First-principles data

Ge2 S1 Sn1 Te2 [P3m1], neutral sulfur monovacancy, 24 atoms/cell by r2SCAN meta-GGA -> total spin moment m_s of the cell 0.003 μ_B, maximum local spin moment 0.000 μ_B
La2 O6 V1 Zn1 [R-3], neutral vanadium antisite on the lanthanum site, 30 atoms/cell by AM05 -> computed largest spacing between adjacent energy levels near the Fermi level 1.516 eV, computed occupied-unoccupied gap 0.000 eV